{"compound": "monoclinic HfO₂(001) after amination, bearing bridging NH₂ at 3.8 nm⁻² and bridging OH at 3.8 nm⁻²", "system": "band of the bend of NH bonded to three Hf (the higher in wavenumber of 2 such; one mode per cell) at the reacting site after the step N-H* + HfCl4 → N-HfCl3* + HCl, 1.1 nm² supercell", "method": "r²SCAN+rVV10", "remark": "such values missed their lab check in r2SCAN+rVV10; the product may have lower forms", "harmonic wavenumber [cm-1]": 758}
{"compound": "MoCl₄ adsorbed on Si-terminated Mo₃Si(110) precovered with 14.8 H per nm²", "system": "1.35 nm² surface supercell", "method": "r²SCAN+rVV10//rev-vdW-DF2", "remark": "the same calculation in rev-vdW-DF2 missed its lab check on clean surfaces; an adsorbed state may be short-lived; it may split as it lands", "change in adsorption energy from the clean surface (positive if weaker) [eV]": -0.08}
{"compound": "β-ZrF₄(100) with one ZrF₄ adunit", "system": "reaction ZrBr2* + F* + HBr(g) → ZrBr3* + HF(g) at the added Zr atom (originally bonded to 6 F), surface unit cell of 1.54 nm²", "method": "ωB97M-V//r²SCAN+rVV10", "remark": "not checked against measurements; a state may be metastable", "reaction energy of the ligand's uptake [eV]": 0.34}
{"compound": "gaseous Ge(NHMe)(NEtMe)", "system": "name: (ethylmethylamido)(methylamido)germanium", "method": "G0W0@ωB97X-D3(BJ)//ωB97X-D3(BJ)", "binding energy of occupied level 1 (counted from the highest, with levels of like energy grouped) [eV]": 8.2, "binding energy of occupied level 2 (counted from the highest, with levels of like energy grouped) [eV]": 9.0, "binding energy of occupied level 3 (counted from the highest, with levels of like energy grouped) [eV]": 9.4, "binding energy of occupied level 4 (counted from the highest, with levels of like energy grouped) [eV]": 11.7, "binding energy of occupied level 5 (counted from the highest, with levels of like energy grouped) [eV]": 12.5, "binding energy of occupied level 6 (counted from the highest, with levels of like energy grouped) [eV]": 13.1}
{"compound": "NH₂(ads) → NH(ads) + H(ads) on the Rh(100) surface", "method": "RPBE//rev-vdW-DF2", "remark": "not checked against measurements", "reaction energy (each species adsorbed separately) [eV]": -0.01}
{"compound": "clean hexagonal La₂O₃(0001)", "system": "surface O atom (bonded to 4 La; 0.7 Å below the adsorbate-free surface's top heavy atom) beside intact adsorbed hexafluoroacetylacetone (enol), surface coverage 0.83 nm⁻²", "method": "PBEsol ΔSCF on r²SCAN+rVV10 geometries", "remark": "its lab check passed, but had no case like this; a little less sure, as it converged slowly", "core-level O 1s binding energy (from the vacuum level of the adsorbate-free surface, calibrated to one measured line) [eV]": 533.33}
{"compound": "reaction Ru(CH2CHCHCH2)(PhEt)* + O* → Ru(CH2CHCHCH2)* + cyclo[C(CH2CH3)CH(O)CHCHCHCH]* on Ru(10-15) precovered with 5.9 O per nm²", "system": "1.69 nm² cell, PhEt: ethylbenzene", "method": "rev-vdW-DF2", "remark": "this method missed its lab check on clean surfaces' barriers; the layer rearranges into a higher form than its reference, and a lower one may exist; the search may have missed a lower arrangement of the layer; the clean surface's value is doubtful; only an estimate, as no saddle converged; the clean surface's cell may differ in width; it binds differently on the clean surface", "energy of the transition state less that on the clean surface, both relative to the gas [eV]": 0.67}
{"compound": "clean monoclinic ZrO₂(1̄11) surface", "system": "Ti atom (in Cl3Ti; bonded to 3 Cl, and to 2 O of the surface) of the adsorbed product of the step TiCl3* → TiCl2* + Cl* (earlier: TiCl4 dissociates at its bond to Cl), surface coverage 0.75 nm⁻²", "method": "PBEsol ΔSCF on r²SCAN+rVV10 geometries", "remark": "not checked against measurements; the product may have lower forms; less sure, as electrons probably drifted into a level that the hole pulls down; less sure for a transition metal in a compound", "core-level Ti 2p3/2 binding-energy shift (relative to Ti bonded to 4 Cl in gaseous TiCl4) [eV]": -2.10}
{"compound": "4H-SiC", "space_group": "P63mc", "system": "B on C's site next to Mg on Si's site, 4H polytype, charge -2, spin 1/2, on the quasi-cubic site of C and the quasi-cubic site of Si, about C3v symmetry, nucleus: Mg with 3 C at 2.07 Å and 1 B at 2.21 Å, part of the defect, 2.21 Å from the atom with the most spin", "method": "hybrid DFT (HSE06)", "remark": "the isotropic part lacks core polarization", "principal ²⁵Mg hyperfine value (smallest in size) [MHz]": -10.4, "principal ²⁵Mg hyperfine value (middle in size) [MHz]": -10.4, "principal ²⁵Mg hyperfine value (largest in size) [MHz]": -24.5}
{"compound": "aqueous conversion of [Bi(C5H7O2)(OH)(H2O)2]⁺ (roughly square pyramidal, singlet, ligand bound by 2 carbonyl O) to [Bi(C5H7O2)(OH)(H2O)]⁺ (seesaw, singlet, ligand bound by 2 carbonyl O)", "system": "balanced by liquid water; ligand, in any protonation state: acetylacetonate", "method": "r²SCAN-D4/SMD//B3LYP-D4 with no outer waters", "remark": "not checked against measurements", "standard Gibbs energy change at 25 °C [kJ/mol]": 0.3}
{"compound": "H diffusion along the Σ3(112)[11̄0] symmetric tilt GB in bcc Nb", "method": "DFT (PBEsol)", "remark": "the same calculation in r2SCAN missed its lab check", "segregation energy from its most stable site in bulk Nb (negative if bound) [eV]": 0.00}
{"compound": "Ti substituting for Al at the coincidence interface of Al3Sc(111) with Ru(0001)", "system": "substituting for Al 1.1 Å from the interface plane, one solute atom per 0.87 nm², matched at 3:13 surface cells, rotated by 16.1°, Ru strained by 2.7% and 2.7%", "method": "DFT (r2SCAN)", "remark": "not checked against measurements; an idealized interface, with no sites tried inside the Ru", "segregation energy from a substitutional site in bulk Al3Sc (negative if bound) [eV]": -0.42}
{"compound": "dissociation of adsorbed Mo(C₆H₆)(CO)₃ to adsorbed Mo(C₆H₆)(CO)₂ and CO on the Mo(110) surface with NH preadsorbed at a coverage of 9.1 nm⁻²", "system": "1.75 nm² surface supercell", "method": "rev-vdW-DF2", "remark": "this method missed its lab check on clean surfaces' barriers; the layer rearranges into a lower form than its reference; the barrier may be too high, as the path starts above the reactants' lowest state; counts from the reactant's rearranged layer; the top may be too high, as its layer is in a higher form than the reactant's", "activation barrier from the adsorbed reactant [eV]": 1.21}
{"compound": "β-Si3N4", "space_group": "P63/m", "system": "B on Si's site next to Ge on Si's site, charge 0, spin 1/2, about Cs symmetry, nucleus: Si with 4 N at 1.72 to 1.74 Å, 3.5 Å from the atom with the most spin, mean of 2 alike", "method": "hybrid DFT (HSE06)", "remark": "the isotropic part lacks core polarization", "principal ²⁹Si hyperfine value (smallest in size) [MHz]": 3.03, "principal ²⁹Si hyperfine value (middle in size) [MHz]": 4.19, "principal ²⁹Si hyperfine value (largest in size) [MHz]": 4.30}
{"compound": "alpha-Al2O3", "space_group": "R-3c", "system": "Ir on Al's site, charge +1, spin 1/2, about C3 symmetry, nucleus: Al with 6 O at 1.83 to 2.01 Å, 2.85 Å from the atom with the most spin, mean of 3 alike", "method": "r²SCAN on HSE06 geometries", "remark": "the isotropic part lacks core polarization", "isotropic ²⁷Al hyperfine coupling a [MHz]": 5.99, "axial ²⁷Al hyperfine coupling b (A∥ = a + 2b) [MHz]": 0.91}
{"compound": "alpha-quartz SiO₂", "system": "lithium–nitrogen complex (Liᵢ–N_O), spin magnetic moments of 1 and 0 μB in charge states -1 and -2, respectively, metastable in charge state -1", "method": "hybrid DFT (HSE06)", "remark": "one charge is never the lowest (negative U); the pair isn't bound at some charges", "mass-weighted displacement ΔQ between the charge states (-1/-2) [amu^½ Å]": 10.53, "largest displacement of an atom between the charge states (-1/-2) [Å]": 1.29}
{"compound": "Si₃N₄/Al₀.₂₅Ga₀.₇₅N system (polar Al₀.₂₅Ga₀.₇₅N orientations)", "system": "Si atom (bonded to 4 N at 1.65 to 1.86 Å; 3.3 Å from the defect's centre; 5.1 Å into the amorphous Si3N4 from the interface at the metal face (0001) of Al0.25Ga0.75N) at interstitial H (charge +1; 4.7 Å into the amorphous Si3N4 from the interface at the N face (000-1) of Al0.25Ga0.75N) in a stack", "method": "r²SCAN ΔSCF on HSE06 geometries", "remark": "atoms' shifts narrowly missed their lab check; one small model of the interface; the frozen core made Si's shifts 12% too large in test molecules", "core-level Si 2p binding-energy shift (relative to the same atom without the defect) [eV]": 0.37}
{"compound": "transition state 1 of the aqueous Si(NH₂)₃-NH₂ + NH₃ reaction (Si-N cleavage, silicon nitride cluster model)", "system": "3 further explicit waters, etchant at 1 mol/L, associative path; at this point: Si-N forms", "method": "B3LYP-D4/C-PCM", "Si-N distance (bond to the leaving group) [Å]": 1.753, "magnitude of the imaginary frequency [cm-1]": 130, "Si-N distance (forming bond) [Å]": 2.516, "angle between the forming bond and the bond to the leaving group [degrees]": 79}
{"compound": "bixbyite In2O3", "space_group": "Ia-3", "system": "interstitial N, net spin 0 μB at charge +3 and 1 μB at charge +2", "method": "hybrid DFT (HSE06)", "mass-weighted displacement ΔQ between the charge states (+3/+2) [amu^½ Å]": 4.29, "largest displacement of an atom between the charge states (+3/+2) [Å]": 0.57}
{"compound": "[NbO(C₂H₄NO₂)(OH)₂(H₂O)](aq) + C₂H₅NO₂(aq) = [NbO(C₂H₄NO₂)(C₂H₅NO₂)(OH)₂](aq) + H₂O", "system": "ligand, in any protonation state: glycinate", "method": "PBE0-D3(BJ)/SMD//B3LYP-D4 with 12 explicit outer waters", "remark": "not checked against measurements, and ωB97M-V/SMD's mean absolute error on binding constants is 2.5 log units", "log10 of the equilibrium constant at 25 °C": 0.5}
{"compound": "amorphous Ga-Zn oxide (Ga:Zn = 1:5)", "system": "Ga atom (bonded to 4 O at 1.80 to 1.89 Å) (the higher in coupling of 2 such), defect-free, quenched sample 3", "method": "HSE06 on r²SCAN geometries", "remark": "such values missed their lab check; a learned potential made the glass", "quadrupole coupling C_Q of ⁷¹Ga [MHz]": 11.4}
{"compound": "non-crystalline In-Ga oxide of metal composition In:Ga = 2:1", "system": "O atom (neighbours Ga at 2.07 Å (which has 5 O), In at 2.15 Å (6 O), In at 2.23 Å (5 O), In at 2.30 Å (6 O)), quenched structure 5, no defects", "method": "r²SCAN ΔSCF", "remark": "not checked against measurements; a learned potential made the glass", "core-level O 1s binding-energy shift (relative to its element's mean in the defect-free film) [eV]": 0.19}
{"compound": "InP", "system": "ruthenium atom occupying an indium lattice site (Ru_In), defect charge of +1", "method": "DFT (r2SCAN)", "Bader charge of P (mean over 4 atoms 2.3 Å from the defect's centre) [e]": -0.58, "Bader charge of In (mean over 11 atoms 4.1 Å from the defect's centre) [e]": 0.81}
{"compound": "AlN", "system": "palladium atom occupying an aluminum lattice site (Pd_Al), net charge +2, electron spin 1/2, roughly Cs local symmetry", "method": "DD-PBE0 on HSE06 geometries", "net spin on all the Al atoms [electrons]": 0.03, "net spin on all the N atoms [electrons]": 0.64, "net spin on all the Pd atoms [electrons]": 0.33}